Simulation summary

Calculations on the gallium aluminum oxide GaAlO3 in R3c (+2.4% (0001) biaxial strain) with DFT-PBEsol yield a total energy per atom referenced to zero strain of 15.73 meV atom⁻¹ and a mean in-plane normal stress in the tension-positive convention of 11.49 GPa. With DFT (LDA), we obtain for O8Si3Zr in P2/m (remark: doubtful) a direction-averaged optical dielectric constant of 4.202 and a direction-averaged n(0) of 2.050. Calculations on BaInBO3F2 in P-62c with revPBE yield a mean atomic volume of 14.7 A^3/atom. Calculations on Pb2HfTiO6 in I4mm with DFT-PBEsol yield an a of 5.657 Å, a c-axis lattice parameter of 8.205 Å, a density ρ of 9.319 g/cm3 and an avg. NN distance r_NN of 2.056 Å.